Calculations on a free-standing 2D crystal of VMg2I6 (C2/m, monoclinic) (1L) with HSE06+D3(BJ) yield a total magnetic moment per atom of 0.3 μ_B/atom.
With HSE06, we obtain for Co3Fe (P-3m1, trigonal) a total magnetic moment per atom of 2.0 μ_B/atom.
With r2SCAN+rVV10, we obtain for WNbV2Te8 (Pmm2, orthorhombic) a total magnetic moment per atom of 0.1 μ_B/atom.
With r2SCAN+rVV10, we obtain for the (110) facet of MnNaSi2O6 pyroxene (12.6 Å thick film) a total magnetic moment per atom of 0.4 μ_B/atom.
With HSE06, we obtain for the (111) surface of Co3Ni (Pm-3m) (8.0 Å film) (remark: doubtful: the cells may be in different spin or electronic states, so their differences needn't come from the stated change) a total magnetic moment per atom of 1.7 μ_B/atom.
With HSE06, we obtain for the (11-20) facet of CuAgCo2 (R3m, rhombohedral) (5.2 Å thick film) a total magnetic moment per atom of 1.0 μ_B/atom.
With HSE06, we obtain for Mn2MgF6 (R-3, rhombohedral) a total magnetic moment per atom of 1.1 μ_B/atom.
With r2SCAN, we obtain for the (11-20) surface of FeCoPt (P-6m2) (6.1 Å film) a total magnetic moment per atom of 1.8 μ_B/atom.
Calculations on the (110) facet of rock-salt AmP (8.0 Å thick film) with HSEsol yield a total magnetic moment per atom of 3.0 μ_B/atom.
With r2SCAN, we obtain for a (100)-oriented film of NiPd3Fe2 (t_film ≈ 12 Å, surface ∥ parent {112}_tet) a total magnetic moment per atom of 1.4 μ_B/atom.
Calculations on the (100) facet of MnSrSb2 (P4/nmm, tetragonal) (4.4 Å thick film) with SCAN+rVV10 (remark: not the ground state) yield a total magnetic moment per atom of 1.0 μ_B/atom.
With PBEsol+SOC, we obtain for a (0001)-oriented film of Co3Fe2 (≈8-Å-thick layer, film plane {111} in the underlying cubic frame, outermost Co exchanged for Mn) a total magnetic moment per atom of 2.4 μ_B/atom.
With TM, we obtain for CoBaS2O8 (C2/m, monoclinic) a total magnetic moment per atom of 0.2 μ_B/atom.
Calculations on V3Se4 (C2/m, monoclinic) with HSE06 (remark: not the ground state) yield a total magnetic moment per atom of 0.3 μ_B/atom.
With r2SCAN+rVV10, we obtain for the (110) facet of Al5CoRu4 (P4/mmm, tetragonal) (4.2 Å thick film) a total magnetic moment per atom of 0.4 μ_B/atom.
Calculations on the (10-10) facet of MoFe2 (P63/mmc, hexagonal) (4.0 Å thick film) with HSEsol yield a total magnetic moment per atom of 2.0 μ_B/atom.
Calculations on Cr2Pd3Pt5 (Pm) with vdW-DF2 (remark: not the ground state) yield a total magnetic moment per atom of 0.6 μ_B/atom.
Calculations on a sheet of HfZrVS6 (Cm) (2 layers) with HSE06+D3(BJ) yield a total magnetic moment per atom of 0.1 μ_B/atom.
With r2SCAN, we obtain for CrRbI3 (C2/m, monoclinic) a total magnetic moment per atom of 0.8 μ_B/atom.
With HSEsol, we obtain for the (110) facet of Ga4Rh5Fe (P4/mmm, tetragonal) (8.4 Å thick film) a total magnetic moment per atom of 0.4 μ_B/atom.
With PBEsol+U, we obtain for CoSmSb2 (P4/nmm, tetragonal) a total magnetic moment per atom of 1.6 μ_B/atom.
Calculations on the (001) surface of MgMnF4 (C2/c) (7.3 Å film) with PBEsol yield a total magnetic moment per atom of 0.8 μ_B/atom.
Calculations on CrZrV2N4 (Pmmm, orthorhombic) with r2SCAN yield a total magnetic moment per atom of 0.8 μ_B/atom.
Calculations on the (100) facet of Rh4Cr3Mo (I4/mmm, tetragonal) (3.7 Å thick film) with r2SCAN (remark: not the ground state; doubtful: the run may have ended in a false, metastable or unconverged electronic or spin state) yield a total magnetic moment per atom of 1.0 μ_B/atom.
Calculations on the (110) facet of RuCrNb2 (P4/mmm, tetragonal) (6.6 Å thick film) with PBEsol yield a total magnetic moment per atom of 0.3 μ_B/atom.
Calculations on the (0001) facet of Pt3MnSb8 (R-3, rhombohedral) (11.1 Å thick film) with r2SCAN (remark: not the ground state) yield a total magnetic moment per atom of 0.2 μ_B/atom.
Calculations on the (110) surface of FePd2Au (P4/mmm) (5.9 Å film) with rMS-RPBEl yield a total magnetic moment per atom of 1.0 μ_B/atom.
Calculations on the (010) facet of MnP-type VS (4.7 Å thick film) with PBEsol yield a total magnetic moment per atom of 0.2 μ_B/atom.
With r2SCAN, we obtain for Ni14Pt2CoMnPd6 (Fmm2, orthorhombic) a total magnetic moment per atom of 0.8 μ_B/atom.
With HSE06, we obtain for MnCoAl (P4/nmm) (remark: doubtful: the cell isn't fully relaxed) a total magnetic moment per atom of 1.7 μ_B/atom.
With PBEsol, we obtain for LaCrSe3 (Pnma) a total magnetic moment per atom of 0.6 μ_B/atom.
Calculations on a (110)-oriented film of AlCuPtMn (around 11 Å in thickness) with vdW-DF-cx yield a total magnetic moment per atom of 1.0 μ_B/atom.